Compound; Space group; System; Theory; Remark; Result
an O vacancy in amorphous In-Zn oxide (In:Zn = 1:2); -; 156-atom sample no. 5; r2SCAN + transition-state theory; "a learned potential made the glass; not checked against measurements"; "log₁₀ D_q (cm² s⁻¹), q = +2, at 100 °C -15.3; log₁₀ D_q (cm² s⁻¹), q = +2, at 200 °C -12.4; log₁₀ D_q (cm² s⁻¹), q = +2, at 300 °C -10.6; log₁₀ D_q (cm² s⁻¹), q = +2, at 400 °C -9.3"
α-cristobalite SiO2(101) with 4.9 single silanols per nm²; -; "band of the Si-O stretch of O bonded to Hf and Si (mixed with the Hf-O stretch of O bonded to Hf and Si; motion of the slab's own bonds; one mode per cell) at the reacting site after the step O-HfCl3* + H2S → O-HfCl2(SH)* + HCl (earlier: HfCl4 binds at O-H and loses Cl as HCl), 1.6 nm² cell"; r2SCAN+rVV10; "such values missed their lab check in r2SCAN+rVV10; the product may have lower forms"; "vibrational frequency in the harmonic approximation 1030 1/cm; harmonic vibrational frequency upon H-to-D isotopic substitution 1032 1/cm"
InAs (F-43m) with 6.25% of the In atoms replaced by Sn (1.1×10²¹ cm⁻³); -; neutral dopant repeated periodically, cell clamped at the dopant-free r2SCAN+rVV10 lattice, SO coupling ignored; TASK on r2SCAN geometries; "the same calculation in HSE06 missed its lab check; the mass is rough, as the band is strongly mixed; the sampled k-points may miss some valleys"; "optical effective mass of electrons m*_opt 0.285 m_e; unscreened free-carrier plasma energy 2.32 eV"
ordered Ga0.125Al0.875N; Cm; C_i, chemically ordered alloy; r2SCAN with HSE06 band edges; "a lower state may be missing; an unsure finite-size correction; the host's gap may be too narrow"; "(+2/+4) level relative to the valence band maximum 0.77 eV; (+2/+4) level's depth below the conduction band minimum 4.46 eV"
cubic Sc2O3; Ia-3; Mg on Sc's site, on the 24d site with 6 O neighbours at a mean 2.12 Å; HSE06; -; "distance between Mg and its nearest neighbor O in the +3 charge state 1.93 Å; Mg displacement from the ideal lattice site, charge state +3 0.49 Å; distance between Mg and its nearest neighbor O in the +1 charge state 2.05 Å; Mg displacement from the ideal lattice site, charge state +1 0.22 Å; distance between Mg and its nearest neighbor O in the -1 charge state 2.08 Å; Mg displacement from the ideal lattice site, charge state -1 0.02 Å"
YF3(010) slab; -; reaction Y* + 3 F* + 3 H2(g) → Y vacancy + YH3(g) + 3 HF(g) at a top Y atom (originally bonded to 8 F), in-plane supercell area: 1.66 nm2; r2SCAN+rVV10; this method missed its lab check on which materials etch; ΔE_rxn per atom removed (overall reaction) 14.03 eV
gas-phase EI fragmentation Sb(CF3) + e⁻ → [CF3]⁺ + Sb + 2e⁻; -; -; CCSD(T)//ωB97X-D3(BJ); not checked against measurements; thermodynamic threshold energy at 0 K 11.00 eV
aqueous conversion of [Zn(H3SiO4)(OH)(H2O)4] (octahedral, singlet, ligand bound by 1 O, protonated at O ×3) to [Zn(H3SiO4)(OH)(H2O)3] (trigonal bipyramidal, singlet, ligand bound by 1 O, protonated at O ×3); -; "balanced by liquid water; ligand, in any protonation state: silicate"; ωB97M-V/SMD//B3LYP-D4 with no outer waters; not checked against measurements; standard Gibbs free energy change at 25 °C -1.9 kJ/mol
gas-phase negative ion formation via e⁻ + GeH2(OH) → GeH(OH) + H⁻; -; -; ωB97M-V//ωB97X-D3(BJ); not checked against measurements; thermodynamic threshold energy at 0 K 0.97 eV
gas-phase reaction HfCp(NMe2)3 + NH3 → HfCp(NH2)(NMe2)2 + HNMe2; -; -; transition-state theory on PBE0-D3(BJ); "not checked against measurements; the barrier from the reactants' complex may be much higher"; "log10(k_obs/s⁻¹) under pseudo-first-order conditions, 100 Pa co-reactant, 200 °C -1.8; log10(k_obs/s⁻¹) under pseudo-first-order conditions, 100 Pa co-reactant, 300 °C -1.2; log10(k_obs/s⁻¹) under pseudo-first-order conditions, 100 Pa co-reactant, 400 °C -0.7"
hexagonal ZnO (P63mc) with Hf substituting for 6.25% of the Zn atoms (2.6×10²¹ cm⁻³); -; periodic dopants in the neutral charge state, lattice vectors of the r2SCAN-relaxed undoped host, spin-orbit effects omitted; TASK on r2SCAN geometries; the same calculation in HSE06 missed its lab check; "E_F relative to the VB edge 4.026 eV; energy upshift ΔE of the fundamental absorption edge 2.317 eV; optical effective mass of electrons m*_opt 0.685 m_e; unscreened free-carrier plasma energy 3.26 eV"
gaseous PtBr2(CO)2; -; name: dibromodicarbonylplatinum; B2GP-PLYP-D3(BJ)//ωB97X-D3(BJ); not checked against measurements; "IE_v 9.52 eV; IP_ad 9.19 eV; electron affinity (vertical) 1.05 eV; adiabatic electron affinity EA_ad 1.94 eV; anion vertical detachment energy 2.88 eV"